With r2SCAN+rVV10//rev-vdW-DF2, we obtain for the reaction BI* + H* → HI* + B* on Mo(110) (remark: not checked against measurements) a reaction energy E_rxn, non-interacting separate adsorbates of 1.56 eV.

Calculations on the reaction Hf(MeCp)2Me(OMe) → C14H19HfO* + H* (by C-H scission; Hf(MeCp)2Me(OMe) = methoxo(methyl)bis(methylcyclopentadienyl)hafnium) at a full inhibitor layer of trimethoxy(propyl)silane (bound by Si(nPr)(OMe)3 → SiC6H15O3* + ½ H2; 1.9 per nm²), less one molecule per cell, on Ru (0001), bare (in-plane cell area 1.57 nm²) with rev-vdW-DF2//r2SCAN+rVV10 (remark: not checked against measurements; other bonds change too) yield an adsorbed-product state energy with respect to the isolated reactants of -1.48 eV.

Calculations on the etch step (*CH2)2(*O)SiF + H(g) → (*CH2)(*O)SiF• + *CH3 (H• breaking the Si-C back bond, from the C side; CH2 in place of two of the site's O neighbours) on OH-terminated α-cristobalite SiO2(101) (4.9 single silanols/nm²) (1.63 nm² slab cell) with RPBE//r2SCAN+rVV10 (remark: not checked against measurements; the product probably lies well above its usual form) yield an energy of the product relative to the separated reactants of 0.01 eV.